## orthorhombic La-Pt-Au compound LaPt₂Au₃ (Imm2)
r²SCAN results
volume: 19.4 Å³ per atom

## orthorhombic La₄Co₃Ge₈ (lanthanum cobalt germanide) (Pmm2)
r²SCAN results
electrons per atom (filled shells, La 5d): 2.2
band centre from the Fermi level (filled shells, La 5d): -2.57 eV
electrons per atom (filled shells, La 4f): 0.2
band centre from the Fermi level (filled shells, La 4f): -1.62 eV
electrons per atom (filled shells, Co 3d): 7.9
band centre from the Fermi level (filled shells, Co 3d): -1.64 eV

## ZnNiCoO(PO4)2 (Pnma)
r2SCAN+U shifted to the HSE06 gap results
calculated onset above band gap: 0.35 eV
onset of direct absorption at 10 per μm: 2.14 eV
direct absorption at 589 nm: 6.3 per μm
efficiency of an ideal solar cell 0.5 μm thick by direct absorption: 21.2 %

## TaV2Rh (P42/mmc)
r²SCAN results
field gradient Vzz (Ta): 25.2 ×10²¹ V/m²
field gradient's asymmetry (Ta): 0.00
quadrupole coupling size (Ta): 1932 MHz
highest NQR line (Ta): 414 MHz
field gradient Vzz (V): -2.05 ×10²¹ V/m²
field gradient's asymmetry (V): 0.38